{"compound": "MoH2Cp adsorbed on Si-terminated Mo5Si3(110)", "method": "rev-vdW-DF2", "length of the Mo–C bond in the adsorbed state [Å]": 2.33}
{"compound": "the gas-phase addition Nb((CH3)3CN)(N(CH3)2)3 + BCl3 → Nb(BCl2NC(CH3)3)(N(CH3)2)3Cl", "method": "PW6B95-D3(BJ)//ωB97X-D3(BJ)", "remark": "not checked against measurements", "enthalpy of the singlet transition state for step 2 of 2 relative to the separated reactants at 298 K [kJ/mol]": -104.8}